DFT results

| Compound | Symmetry | Case | Functional | Remark | Result |
|---|---|---|---|---|---|
| Ti3SiC2 | P63/mmc | Pt on Si's site | r2SCAN | - | Bader charge of Pt -1.65 e; magnetic moment of Pt 0 μB; relaxation volume 6.6 Å³; shortest Pt-Si distance 2.75 Å; shortest Pt-Ti distance 2.76 Å |
| Ta5N6 | P63/mcm | Pt at the N position (PtN) | r2SCAN | - | Bader charge of Pt -0.71 e; magnetic moment of Pt 0 μB; relaxation volume 8.5 Å³; shortest Pt-N distance 2.39 Å; shortest Pt-Ta distance 2.54 Å |
| alpha-Al2O3 | R-3c | interstitial Pt, charge +4, atom: Pt with 6 O at 1.98 Å and 2 Al at 2.37 Å, part of the defect | r2SCAN | metastable, as the same atoms form a lower defect | Bader charge of Pt (ground state) 1.24 e |
| pristine platinum (111) substrate | - | surface Pt atom (bonded to 9 Pt, and to O of the adsorbate; level with the adsorbate-free surface's top heavy atom; one of 2 alike) beside the adsorbed product of the step OMe* → O* + CH3* (earlier: OMe is adsorbed alone), coverage 0.94 per nm² | r²SCAN on r²SCAN+rVV10 geometries | the program warned about the relaxation's electronic state; the product may have lower forms | Bader charge of Pt (ground state) 0.21 e; Bader charge of Pt (with the core hole, counting its charge) 0.21 e |